First-principles data

Task: estimate the PBE result for ScInN2 (P3m1) (biaxial ε_∥ = +0.75%, (0001) plane).
Answer: E(ε) − E(0) 1.109 meV atom⁻¹ and average in-plane normal stress (+ tensile, − compressive) 1.508 GPa